With LAK on r2SCAN geometries, we obtain for a Zn atom (bonded to 4 O at 1.89 to 2.14 Å) in amorphous InGaZnO4 of low density (4.75 g/cm³) (defect-free, quenched sample 8) (remark: such values missed their lab check; a learned potential made the glass) a quadrupole coupling C_Q of ⁶⁷Zn of 31.0 MHz.